DFT results

| Compound | System | Functional | Remark | ⁷¹Ga quadrupole coupling C_Q (eQV_zz/h) [MHz] |
|---|---|---|---|---|
| amorphous InGaZnO4 of low density (5.53 g/cm³) | Ga atom (bonded to 4 O at 1.83 to 1.96 Å), defect-free, quenched sample 8 | HSE06 on r2SCAN geometries | such values missed their lab check; a learned potential made the glass | 23.3 |